Crystal  System  Method  Remark  Result
In-Ga-Zn oxide (amorphous, 1:4:1 metal atomic ratio)  Ga atom (bonded to 4 O; 3.39 Å from the defect) at interstitial H (charge -1; as H on metal; nearest metals Zn at 1.6 Å, Ga at 1.8 Å, Ga at 2.7 Å, Ga at 3.4 Å and Ga at 3.4 Å)  r2SCAN  such values missed their lab check; a learned potential made the glass; usually not the lowest form at this charge  ⁷¹Ga QCC (C_Q) 11.2 MHz; quadrupolar asymmetry parameter ηQ 0.65
amorphous InGaZnO4 of low density (4.75 g/cm³)  Ga atom (bonded to 4 O at 1.81 to 1.90 Å), defect-free, quenched sample 2  LAK on r2SCAN geometries  such values missed their lab check; a learned potential made the glass  ⁷¹Ga QCC (C_Q) 16.4 MHz
amorphous Ga-Zn oxide (Ga:Zn = 1:1)  Ga atom (bonded to 4 O; 3.64 Å from the defect) at interstitial H (charge -1; as H on metal; nearest metals Zn at 1.7 Å, Zn at 1.8 Å, Ga at 2.5 Å, Zn at 3.1 Å and Ga at 3.3 Å)  LAK on r2SCAN geometries  such values missed their lab check; a learned potential made the glass; usually not the lowest form at this charge  ⁷¹Ga QCC (C_Q) -11.3 MHz
amorphous In-Ga-Zn oxide (In:Ga:Zn = 1:1:2)  Ga atom (bonded to 4 O at 1.83 to 1.88 Å), defect-free, quenched sample 5  r2SCAN with semicore states  such values missed their lab check; a learned potential made the glass  ⁷¹Ga QCC (C_Q) -10.2 MHz
amorphous In-Ga oxide (In:Ga = 3:1)  Ga atom (bonded to 4 O; to 5 O without the defect; 2.22 Å from the defect) at an O vacancy (charge 0; the missing O was bonded to 2 In and 2 Ga; nearest metals Ga at 1.8 Å, In at 1.9 Å, Ga at 2.2 Å, In at 2.7 Å and Ga at 3.3 Å)  LAK on r2SCAN geometries  such values missed their lab check; a learned potential made the glass; it may ionize in a larger cell  ⁷¹Ga QCC (C_Q) 33.8 MHz
In-Ga-Zn oxide (amorphous, 1:3:2 metal atomic ratio)  Ga atom (bonded to 4 O at 1.81 to 1.86 Å), defect-free, quenched sample 4  LAK on r2SCAN geometries  such values missed their lab check; a learned potential made the glass  ⁷¹Ga QCC (C_Q) 16.1 MHz
amorphous oxide of In and Ga in the atomic ratio 1:1  Ga atom (neighbours O at 1.84, 1.95, 1.97, 1.98 and 2.02 Å; nearest metal Ga at 2.82 Å; 2.48 Å from the defect) at an O vacancy (charge +2; the missing O was bonded to 1 In and 3 Ga; nearest metals In at 2.0 Å, Ga at 2.3 Å, Ga at 2.5 Å, Ga at 2.6 Å and Ga at 2.9 Å)  HSE06 on r2SCAN geometries  such values missed their lab check; a learned potential made the glass  ⁷¹Ga QCC (C_Q) 26.2 MHz; quadrupolar asymmetry parameter ηQ 0.69
amorphous Ga2O3  Ga atom (bonded to 4 O; 2.58 Å from the defect) at interstitial H (charge -1; as a hydroxyl; nearest metals Ga at 2.3 Å, Ga at 2.5 Å, Ga at 2.6 Å, Ga at 2.9 Å and Ga at 3.2 Å)  HSE06 on r2SCAN geometries  such values missed their lab check; a learned potential made the glass; metals trap two of the electrons, and in HSE06 such forms are almost never as stable as charge +1; includes a lasting rearrangement of the glass  ⁷¹Ga QCC (C_Q) 25.5 MHz
amorphous oxide of Ga and Zn in the atomic ratio 5:1  Ga atom (bonded to 4 O; 3.14 Å from the defect) at interstitial H (charge -1; as H on metal; nearest metals Ga at 1.6 Å, Ga at 2.1 Å, Ga at 3.0 Å, Ga at 3.1 Å and Zn at 3.3 Å)  r2SCAN  such values missed their lab check; a learned potential made the glass; usually not the lowest form at this charge; includes a lasting rearrangement of the glass; the sign means little, as η is near 1  ⁷¹Ga QCC (C_Q) -19.0 MHz; quadrupolar asymmetry parameter ηQ 0.90
In-Ga-Zn oxide (amorphous, 1:2:1 metal atomic ratio)  Ga atom (bonded to 4 O; 3.49 Å from the defect) at an O vacancy (charge +2; the missing O was bonded to 1 In, 1 Ga and 1 Zn; nearest metals Zn at 2.1 Å, Ga at 2.7 Å, In at 2.9 Å, Zn at 3.4 Å and Ga at 3.5 Å)  LAK on r2SCAN geometries  such values missed their lab check; a learned potential made the glass; includes a lasting rearrangement of the glass  ⁷¹Ga QCC (C_Q) 9.8 MHz
In-Ga-Zn oxide (amorphous, 5:1:6 metal atomic ratio)  Ga atom (bonded to 4 O; 2.68 Å from the defect) at interstitial H (charge -1; as a hydroxyl; nearest metals Zn at 2.5 Å, In at 2.6 Å, In at 2.6 Å, Ga at 2.7 Å and Zn at 2.9 Å)  HSE06 on r2SCAN geometries  such values missed their lab check; a learned potential made the glass; it may ionize in a larger cell; metals trap two of the electrons, and in HSE06 such forms are almost never as stable as charge +1  ⁷¹Ga QCC (C_Q) 17.1 MHz
amorphous In-Ga oxide (In:Ga = 1:5)  Ga atom (bonded to 6 O at 1.85 to 2.10 Å), defect-free, quenched sample 1  HSE06 on r2SCAN geometries  such values missed their lab check; a learned potential made the glass  ⁷¹Ga QCC (C_Q) -19.4 MHz